DFT results

We ran DFT-PBEsol on ZnAl2SnSb4 (I-42m) and found that its elastic stiffness coefficient c13 is 37.88 GPa, its elastic stiffness coefficient c33 is 74.17 GPa, its elastic stiffness coefficient c44 is 34.29 GPa, its VRH Poisson's ratio is 0.275, its longitudinal sound velocity v_l (polycrystalline) is 4.144 km s⁻¹ and its transverse sound velocity v_t of the polycrystalline aggregate is 2.309 km s⁻¹.
We ran DFT-PBEsol on CsMg2Cd2P3 (R-3m) and found that its elastic stiffness coefficient c13 is 17.03 GPa, its elastic stiffness coefficient c33 is 72.12 GPa, its elastic stiffness coefficient c44 is 23.74 GPa, its VRH Poisson's ratio is 0.238, its longitudinal sound velocity v_l (polycrystalline) is 4.408 km s⁻¹ and its transverse sound velocity v_t of the polycrystalline aggregate is 2.585 km s⁻¹.
When tetragonal Al3CoRh2 (P4/mmm) is calculated with DFT-HSE06, the elastic stiffness coefficient c13 is 127.9 GPa, the elastic stiffness coefficient c33 is 235.3 GPa, the elastic stiffness coefficient c44 is 127.7 GPa, the largest single-site spin moment (m_max) is 1.322 μ_B, the VRH Poisson's ratio is 0.244 and the longitudinal sound velocity v_l (polycrystalline) is 6.613 km s⁻¹.
When tetragonal InBN2 (P-4m2) is calculated with DFT-PBEsol, the elastic stiffness coefficient c13 is 155.4 GPa, the elastic stiffness coefficient c33 is 429.8 GPa, the elastic stiffness coefficient c44 is 119.3 GPa, the VRH Poisson's ratio is 0.278, the longitudinal sound velocity v_l (polycrystalline) is 7.596 km s⁻¹ and the transverse sound velocity v_t of the polycrystalline aggregate is 4.210 km s⁻¹.